First-principles data

ThCr2Si2-type As2BaRh2 / r2SCAN meta-GGA / phonon energy below which half of the resistivity at 77 K lies 10 meV
cubic Laves phase Be2Cu / r2SCAN meta-GGA / phonon energy below which half of the resistivity at 77 K lies 18 meV
As5SSc6 in C2/m / r2SCAN meta-GGA / phonon energy below which half of the resistivity at 77 K lies 23 meV
ordered Ta0.8Nb0.2 in I4/m / PBEsol + spin-orbit coupling / phonon energy below which half of the resistivity at 77 K lies 12 meV
SeTh in Fm-3m / PBEsol + spin-orbit coupling / phonon energy below which half of the resistivity at 77 K lies 6.3 meV
P3Pd in Im-3 / r2SCAN meta-GGA / phonon energy below which half of the resistivity at 77 K lies 18 meV
Ni3Ge2 in Pmma / r2SCAN meta-GGA / phonon energy below which half of the resistivity at 77 K lies 10 meV
Ti2SbP in P63/mmc / r2SCAN meta-GGA / phonon energy below which half of the resistivity at 77 K lies 24 meV